First-principles data

With DD-PBE0, we obtain for YInGa2N4 (yttrium indium gallium nitride) (P3m1, no. 156) a calculated minimum direct band gap of 1.845 eV.

With DFT-HSE06, we obtain for SrCuNiZn2 (Cmcm) a calculated bandgap energy of 0.00 eV.

Calculations on InSnP (indium tin phosphide) (F-43m, no. 216) with DFT-PBEsol yield a formation energy per atom of 0.36 eV/atom.

Calculations on SnPb3CGe3 (P3m1, no. 156) with rMS-RPBEl yield a calculated bandgap energy of 0.00 eV.